Computed values

Crystal; Space group; Case; Functional; Remark; Lowest optical-branch frequency at the BZ center (negative for an imaginary mode) [cm^-1]
Al4PAs3; Amm2; -; optB88-vdW; -; 71.67
C22H14N2; P21/c; -; r2SCAN+D3(BJ); -; 38.50
C10H10AuN2Se8; P-1; -; PET-OMAD-S+D3(BJ) (machine-learned potential); -; 20.58
ZnCu7 intermetallic; Fm-3m; -; GFN1-xTB (tight binding); -; 38.84
Ti2MnF9; P-3m1; -; DFT (PBEsol); -; 44.39
tantalum niobium nitride Ta3NbN4; Imm2; -; PET-OMat-S (machine-learned potential); -; 142.4
C4H12P10S8; P-1; at a pressure of 2 GPa; r2SCAN+D3(BJ); -; 57.84
Y2TaP3O; Immm; -; SevenNet-0 (machine-learned potential); -; 42.40
LiMnAu2 intermetallic; Fm-3m; -; DFT (PBEsol); -; 83.42
Ba3ZnTaNbO9; P3m1; -; MACE-MPA-0 (machine-learned potential); -; 84.53
MgGeO3; Pbca; -1.5% biaxial strain in the (001) plane; DFT (PBEsol); -; 55.03
C2H8AtN; C2/m; -; PET-MAD-S 1.6+D3(BJ) (machine-learned potential); doubtful: it relaxed to a cell whose proportions differ from the given one's by over 8%; 29.51
Cu2Sc2Se2TeS; P1; -; PET-OMAD-S (machine-learned potential); -; 64.06
ZrVMoN3; I4mm; -; MACE-MPA-0 (machine-learned potential); -; 80.47
Ca6SO2F6; P-31m; -; rVV10; -; 71.49
rubidium sodium zinc oxide RbNaZn3O4; Cm; -; MACE-MPA-0 (machine-learned potential); -; 77.31
PtGe4S3Te2; I4mm; -; DFT (PBEsol); -; -132.8
ThSeF2; Pmmn; -; SevenNet-l3i5 (machine-learned potential); -; 42.33
PbLaPSe; R3m; -; DFT (PBEsol); -; 58.68
Sr5N2Se2; C2/m; -; DFT (PBEsol); -; 54.67
InAl2C; R-3m; -; MACE-MPA-0 (machine-learned potential); -; 29.35
potassium lithium iridium chloride KLiIrCl6; P312; -; MACE-MPA-0 (machine-learned potential); -; 47.57
RuAgCo intermetallic; Pmm2; -; PET-OMat-S (machine-learned potential); -; 74.46
S2As2O9; P2_1/c; -; r2SCAN+D3(BJ); -; 24.94